First-principles data

Calculations on an inhibitor layer of butylamine (bound by BuNH2 → C4H10N* + ½ H2) on pristine Mo(110) (1.54 nm² supercell, coverage of 0.7 molecules/nm²) with r2SCAN+rVV10 yield a mean length of the N-Mo bonds to the surface of 2.18 Å, a mean Bader charge of a molecule's largest adsorbed fragment of -0.56 e and a change in the cell's dipole moment from the uninhibited surface (positive if its positive end points outward) of 0.48 e Å.